{"compound": "Si", "space_group": "Fd-3m", "system": "V on Si's site at the 90° Shockley partial, Burgers vector 1/6⟨112⟩, line along ⟨110⟩, glide plane (111), core structure: glide set, with the single-period reconstruction, one defect per 15.4 Å of line", "method": "HSE06 on r2SCAN geometries", "remark": "not checked against measurements", "most stable charge state (at the core, Fermi level at mid-gap) [e]": 0.00, "most stable charge state (in the bulk, Fermi level at mid-gap) [e]": -1, "transition level above the bulk valence band (0/-1, at the core) [eV]": 0.59, "transition level above the bulk valence band (0/-1, in the bulk) [eV]": 0.23}
{"compound": "MoCl5(ads) on freestanding ML-WSe2", "system": "adsorbed without dissociation, 0.66/nm²", "method": "r2SCAN+rVV10", "remark": "the gap nearly closes, so it's sensitive to the cell and method", "deformation energy of the surface [eV]": 0.00, "deformation energy of the adsorbate [eV]": 0.01, "interaction energy of the deformed adsorbate and surface [eV]": -0.58, "nonlocal dispersion term of the adsorption energy [eV]": -0.37, "zero-point energy change on adsorption [eV]": 0.01, "highest harmonic wavenumber of the adsorbate [cm-1]": 438}
{"compound": "surface reaction Ir(CH2CHCH2)3_ads → Ir(CH2CHCH2)2(CH2CHCH)_ads + H_ads on Ir(111) with 3.1 × 10¹⁴ cm⁻² of preadsorbed CH2CHCH2", "system": "slab cell with a surface area of 1.61 nm²", "method": "rev-vdW-DF2", "remark": "this method missed its lab check on clean surfaces' barriers; the barrier may be far too high, as the path may not begin at the reactant's lowest pose; the clean surface was searched harder than the layer; it binds differently on the clean surface", "energy of the transition state less that on the clean surface, both relative to the gas [eV]": 0.78}
{"compound": "interstitial-type O defect near the boundary of non-crystalline SiO2 on non-crystalline InGaZnO4", "system": "1.8 Å from interface 1 in a-SiO2, bonded to 2 Si for q = +2 and to 2 Si for q = -2", "method": "TASK", "remark": "one site in one model; the same calculation in HSE06 missed its lab check", "effective correlation energy U (charge -1) [eV]": 0.07}
{"compound": "reaction between H2O and Sc(OH)2(OScCl2(H2O))(H2O) in water yielding ScCl2(OH)(H2O) and Sc(OH)3(H2O)", "system": "1 mol dm⁻³ in pure water, undissociated forms, no explicit solvent", "method": "ωB97M-V/SMD//B3LYP-D4", "remark": "checked against only a few measurements", "Gibbs energy of reaction at 25 °C [kJ/mol]": 34.6, "electronic energy of reaction [kJ/mol]": 70.3}
{"compound": "surface obtained from hydroxylated MgO(111) (13.1 bridging OH per nm²) by 6.6 OH-to-Br substitutions per nm²", "system": "reaction OH(surface) + 1/2 Br2(g) → Br(surface) + 1/2 O2(g) + 1/2 H2(g), 0.92 nm² slab cell", "method": "rev-vdW-DF2//r2SCAN+rVV10", "remark": "not checked against measurements; a rebuilt layer, which a real surface needn't reach", "mean reaction energy (from zero up to this coverage) [eV]": 2.25}
{"compound": "zinc blende gallium arsenide", "system": "nearest-neighbor O_As–Se_As pair, charge +1, spin 1/2, about Cs symmetry, nucleus: As with 4 Ga at 2.45 to 2.46 Å, 6.22 Å from the atom with the most spin, mean of 2 alike", "method": "PBEsol on HSE06 geometries", "remark": "this charge is never the stable one; rough, as it's sensitive to the k-mesh", "quadrupole coupling eQVzz/h of ⁷⁵As [MHz]": -8.56}
{"compound": "Y-O bond breaking by F⁻(aq) in Y2O3 modeled as an YCl2(H2O)-OY(OH)2(H2O) cluster", "system": "extra explicit waters: 3, etchant: 1 M, path: new group binds to the metal first", "method": "ωB97M-V/C-PCM//B3LYP-D4", "remark": "this method missed its lab check; the metal has fewer neighbors than in many solids, so may react far more easily than its film; the metal may hold too few waters; ωB97M-V's barriers on metals are below measured ones; forms with a further bridge, which can be much lower, were left out", "log10 of the Eyring rate per bond in s⁻¹ (25 °C, 1 mol/L of etchant)": 0.7}
{"compound": "A-type lanthanum oxide", "system": "Ge_La center, μ_tot(q = +1) = 0 μB, μ_tot(q = 0) = 1 μB", "method": "HSE06 + one-dimensional multiphonon theory", "remark": "one charge is never the lowest (negative U); from an extrapolated curve; other routes probably dominate; such values missed their lab check badly, and real capture can be far faster", "direct multiphonon capture cross-section at 300 K (electron capture at charge +1) [cm²]": 4.6e-16, "direct multiphonon capture cross-section at 150 K (electron capture at charge +1) [cm²]": 7.3e-16, "direct multiphonon capture cross-section at 450 K (electron capture at charge +1) [cm²]": 3.4e-16, "direct multiphonon capture coefficient at 300 K (electron capture at charge +1) [cm³/s]": 5.3e-09, "activation energy of the capture cross-section near 300 K (electron capture at charge +1) [eV]": -0.02}
{"compound": "hydroxylated monoclinic ZrO2(-111) surface (4.5 bridging OH/nm²)", "system": "Sn atom (bonded to 4 N, and to O of the surface) of intact adsorbed Sn(NMe2)4, at a coverage of 0.75/nm²", "method": "r2SCAN ΔSCF on r2SCAN+rVV10 geometries", "remark": "its lab check passed, but had no case like this; its calibration, in a metal, may not carry over; a bond of the surface opens", "core-level Sn 3d5/2 binding energy (from the vacuum level of the adsorbate-free surface, calibrated to one measured line) [eV]": 491.00}
{"compound": "amorphous In-Ga-Zn oxide (In:Ga:Zn = 1:2:1)", "system": "O atom (bonded to 1 In, 2 Ga and 1 Zn; 3.49 Å from the defect) at interstitial H (charge -1; as H on metal; nearest metals Ga at 1.6 Å, Ga at 1.8 Å, Ga at 2.8 Å, In at 3.0 Å and Ga at 3.2 Å)", "method": "DFT-r2SCAN", "remark": "such values missed their lab check; a learned potential made the glass; usually not the lowest form at this charge", "quadrupole coupling C_Q of ¹⁷O [MHz]": -2.26, "field-gradient asymmetry η": 0.31}
{"compound": "wurtzite GaN", "space_group": "P63mc", "system": "Ca on Ga's site next to interstitial H, charge +1, spin 1/2, about C1 symmetry, nucleus: Ca with 4 N at 2.20 to 2.28 Å, part of the defect, 2.28 Å from the atom with the most spin", "method": "DFT-HSE06", "quadrupole coupling eQVzz/h of ⁴³Ca [MHz]": -3.49, "field-gradient asymmetry η": 0.20, "net spin on the atom (in its Voronoi cell) [electrons]": 0.043, "net s spin on the atom (in its PAW sphere) [electrons]": 0.008, "net p spin on the atom (in its PAW sphere) [electrons]": 0.009, "net d spin on the atom (in its PAW sphere) [electrons]": 0.027}